First-principles data

MoOCl4 on Al-precovered Mo(110) (14.3 Al/nm²), periodic surface cell of 1.12 square nanometres / optB88-vdW//rev-vdW-DF2 (remark: the same calculation in rev-vdW-DF2 missed its lab check on clean surfaces; it may split as it lands) / adsorption energy (negative if bound) -4.30 eV
Me2NH/Ru(10-10) (clean surface), molecular adsorption, coverage 1.09 nm⁻² / rev-vdW-DF2 (remark: the same calculation in r2SCAN+rVV10 missed its lab check) / adsorption energy (negative if bound) -1.60 eV
RhH(CO)4 adsorbed on Rh(111) precovered with 6.0 CO per nm², 1.01 nm² cell / optB88-vdW//rev-vdW-DF2 (remark: the same calculation in rev-vdW-DF2 missed its lab check on clean surfaces; a ligand is bound by another atom than usual; an adsorbed state may be short-lived; it may split as it lands) / adsorption energy (negative if bound) -3.26 eV